Simulation summary

Ba2IrCu in R3m, at 2 GPa by HSE03+SOC (remark: doubtful) → mean carrier speed at the Fermi energy 2.641 10⁵ m/s
AcZn<sub>2</sub>PN<sub>4</sub> in No. 121, ε<sub>biax</sub> = +2.25% in the (100) plane, all other strains zero by DFT (r2SCAN) → energy difference ΔE with respect to the unstrained lattice 12.82 meV atom⁻¹, mean in-plane stress σ<sub>∥</sub> (positive = tensile) 6.878 GPa